Mo(OH)3 (space group P-1) / r²SCAN+rVV10 / formation energy -1.3 eV per atom
PtS (space group P42/mmc) / HSE06+D3 / formation energy -0.6 eV per atom [observed: formation enthalpy -81.6 kJ/mol (cooperite)]
Y3Mn2Co13 (space group Cmmm) / r²SCAN / formation energy -0.1 eV per atom
KYW2O8 (space group C2/c) / r²SCAN / formation energy -2.8 eV per atom
CuBeInS3 (space group P21) / r²SCAN / formation energy -0.8 eV per atom
double perovskite Ba2NiMoO6 (space group Fm-3m) / r²SCAN+rVV10 / formation energy -2.6 eV per atom
TlAlAs2O6 (space group R3) / r²SCAN+rVV10 / formation energy -1.7 eV per atom
CaIrSi (space group P4/nmm) / PBE / formation energy -0.8 eV per atom
VNiPt (space group Imm2) / r²SCAN / formation energy -0.5 eV per atom
TiVO2 (space group R-3m) / PBE / formation energy -1.9 eV per atom
Ta9H7 (space group Imm2) / r²SCAN / formation energy -0.2 eV per atom
MnReCl6 (space group P-31m) / r²SCAN+U / formation energy -1.1 eV per atom
Cu2BeO3 (space group I-4m2) / HSE06 / formation energy -1.4 eV per atom
CsAlSiO4 (space group P63) / r²SCAN+rVV10 / formation energy -3.1 eV per atom
LuMgNi4Sn2 (space group R-3m) / r²SCAN / formation energy -0.3 eV per atom
Li2NiHfO4 (space group I-4m2) / r²SCAN / formation energy -2.5 eV per atom
AlP3O9 (space group P-3c1) / r²SCAN+rVV10 / formation energy -2.6 eV per atom
Ba3TaBi2As3 (space group P63/mcm) / r²SCAN / formation energy -0.9 eV per atom
TaBeGe (space group P63/mmc) / r²SCAN / formation energy -0.1 eV per atom
PbBiO2Br (space group I4mm) / r²SCAN+rVV10 / formation energy -1.4 eV per atom
MnCu4In (space group P63mc) / r²SCAN / formation energy -0.1 eV per atom
FeO(OH) (space group Pca21) / r²SCAN+rVV10 / formation energy -1.4 eV per atom [observed: FeO(OH) (orthorhombic): formation enthalpy -558.1 kJ/mol (298 K)]
LiTl2O2F3 (space group P-3m1) / r²SCAN+rVV10 / formation energy -1.6 eV per atom
AgMnTe2 (space group I-42d) / r²SCAN / formation energy -0.3 eV per atom
TiMo2N3 (space group P-3m1) / PBE / formation energy -0.6 eV per atom
Zr2NiPd (space group Amm2) / r²SCAN / formation energy -0.5 eV per atom
CsTiCl3 (space group Cmcm) / r²SCAN+rVV10 / formation energy -2.1 eV per atom [observed: CsTiCl3 (P63/mmc): formation enthalpy -245.7 kcal/mol]
Chevrel-phase Mo3S4 / r²SCAN+rVV10 / formation energy -0.8 eV per atom
LaCrSe3 (space group Pnma) / r²SCAN / formation energy -1.6 eV per atom
KSi3AsSe5 (space group P1) / r²SCAN / formation energy -0.6 eV per atom
Cs3AgCd2Sn2 (space group C2/m), spin polarisation off / r²SCAN / formation energy -0.3 eV per atom
Ga6Al2S9 (space group P3m1) / r²SCAN+rVV10 / formation energy -0.9 eV per atom